Within EV93, CaLa$_2$ZrO$_6$ [R3, No. 146] is found to have a harmonic average of the effective mass of holes over crystal directions of 2.341 m₀. Within GGA-PBEsol, Hf$_2$PtNiGe$_2$ [R3m, No. 160] is found to have a harmonic average of the effective mass of holes over crystal directions of 0.569 m₀, a G$_{Hill}$ of 73.54 GPa, a polycrystalline Young's modulus (Hill) of 191.1 GPa, an elastic stiffness c11 of 258.4 GPa and an elastic stiffness c12 of 113.3 GPa. Within HSE, Pb4CdTe2Se3 [Cm] is found to have a harmonic average of the effective mass of holes over crystal directions of 0.332 m₀. SrMgSeTe [R3m, No. 160] was studied in v2-sregTM, where its harmonic average of the effective mass of holes over crystal directions equals 0.471 m₀. Within vdW-DF3-opt2, RbVN$_2$ [Fd$\bar{3}$m, No. 227] (remark: doubtful) is found to have a harmonic average of the effective mass of holes over crystal directions of 0.268 m₀. Within r²SCAN, BaSrCaS$_3$ [C2/m, No. 12] is found to have a harmonic average of the effective mass of holes over crystal directions of 0.584 m₀, a max. Γ phonon freq. (computed cell) of 286.3 cm⁻¹ and a mixing enthalpy with respect to P$\bar{3}$m1 Ba$_2$CaS$_3$ and P$\bar{3}$m1 Sr$_2$CaS$_3$ of 14.97 meV atom⁻¹. Ba$_2$AuAlO$_4$ [P4/mmm, No. 123] was studied in GGA-PBEsol (remark: doubtful), where its harmonic average of the effective mass of holes over crystal directions equals 1.387 m₀. LaInOTe$_2$ [Aem2, No. 39] was studied in r²SCAN, where its harmonic average of the effective mass of holes over crystal directions equals 0.446 m₀ and its max. Γ phonon freq. (computed cell) equals 462.5 cm⁻¹. ScInAu$_2$O$_6$ [P2/m, No. 10] was studied in rMS-RPBEl (remark: doubtful), where its harmonic average of the effective mass of holes over crystal directions equals 1.585 m₀. Within r2SCAN+SOC, MgPb$_3$S$_2$Se$_2$ [R3m, No. 160] (remark: doubtful: the gap is so narrow that the bands may be inverted) is found to have a harmonic average of the effective mass of holes over crystal directions of 0.133 m₀. LiHfPtIn [F$\bar{4}$3m, No. 216] was studied in LDA, where its harmonic average of the effective mass of holes over crystal directions equals 0.605 m₀. Within r²SCAN, Zn5S2Te3 [Imm2] is found to have a harmonic average of the effective mass of holes over crystal directions of 0.373 m₀. Within MVS, CdIn$_2$SiO$_6$ [R3, No. 146] (remark: doubtful) is found to have a harmonic average of the effective mass of holes over crystal directions of 1.605 m₀. CsRbSe$_2$ [Pmc2$_1$, No. 26] was studied in r²SCAN, where its harmonic average of the effective mass of holes over crystal directions equals 0.902 m₀. InAlPSb [Pmc2$_1$, No. 26] was studied in MS1, where its harmonic average of the effective mass of holes over crystal directions equals 0.266 m₀. Within r²SCAN, Zn$_3$S$_2$Te [P3m1, No. 156] is found to have a harmonic average of the effective mass of holes over crystal directions of 0.294 m₀.